Calculated properties

Crystal & Symmetry & Case & Method & Remark & Result \\
\hline
PdCuSn6 & R-3 & on the lattice of PdAuSn6 & DFT-LDA & doubtful & N(E) within ~0.2 eV of EF 0.456 states/eV per atom \\
MgTaCo4Ga2 & P4/mmm & +0.75% uniaxial strain along [110] & OFR2 & - & N(E) within ~0.2 eV of EF 0.503 states/eV per atom; degree of spin polarisation around EF 64.40 %; highest spin magnetic moment among all atomic sites 0.420 μ_B \\
La3Pt3InGaSn & Pm & -4.5% biaxial strain in the (100) plane, other dimensions held & DFT (PBEsol) & - & N(E) within ~0.2 eV of EF 0.535 states/eV per atom; E(ε) − E(0) 78.45 meV atom⁻¹; ⟨σ∥⟩ (tension positive) -14.05 GPa \\
BaMn3O4 & Cmmm & - & EV93 & - & N(E) within ~0.2 eV of EF 0.365 states/eV per atom; degree of spin polarisation around EF -40.70 %; highest spin magnetic moment among all atomic sites 3.689 μ_B \\
HfWCN & P3m1 & - & r2SCAN+rVV10 & - & N(E) within ~0.2 eV of EF 0.305 states/eV per atom \\
NiV2Se6 & C2/m & - & optPBE-vdW & - & N(E) within ~0.2 eV of EF 0.321 states/eV per atom \\
NbNi2Si & Fm-3m & - & HSE03 & - & N(E) within ~0.2 eV of EF 0.365 states/eV per atom; Fermi-surface average of vF 5.983 10⁵ m/s \\
Cu6SiGe & Pmm2 & -1% uniaxial strain along [100] & DFT (PBEsol) & - & N(E) within ~0.2 eV of EF 0.272 states/eV per atom; E(ε) − E(0) 0.677 meV atom⁻¹; axial stress under uniaxial loading (tensile positive) -1.705 GPa \\